DFT results

| compound | space group | case | theory | remark | result |
|---|---|---|---|---|---|
| Sn7LiRh4 | P1 | middle pair | MACE-MPA-0 (machine-learned potential) | doubtful: the cell, or its vacuum, may be too small for this result | E(pair) − E(isolated defects) 0.154 eV |
| AlCuRh2(110) surface | Fm-3m | 4.2 Å film | rev-vdW-DF2 | - | work function Φ 5.11 eV |
| CuPd6Pt | Fm-3m | neutral vacant Cu site, 32-atom cell | v2-sregTM | - | electronic DOS in a window of about ±0.4 eV centered on the Fermi energy 1.370 states/eV per atom |
| Pd9Te17N | R3m | - | hybrid DFT (HSE06) | - | electronic DOS in a window of about ±0.4 eV centered on the Fermi energy 0.383 states/eV per atom |
| TiKO6I | P312 | - | DFT (r2SCAN) | - | density 3.756 g/cc; mean nearest-neighbour distance 1.989 Å; K–neighbour distance averaged over the 6 closest atoms 2.748 Å |
| AlCoTi(110) surface | Cmcm | 10.9 Å film | hybrid DFT (HSE06) | - | calculated bandgap 0.00 eV |
| Al4InSc3N8 | Cm | Sn replacing Al (site 4 of 4), 1 in 8 | hybrid DFT (HSE06) | - | calculated width of the largest electronic gap close to E_F 2.288 eV; calculated energy gap between occupied and unoccupied states 0.000 eV |
| CuWTa2(110) surface | P4/mmm | 6.9 Å film | HSE03 | - | work function Φ 4.80 eV |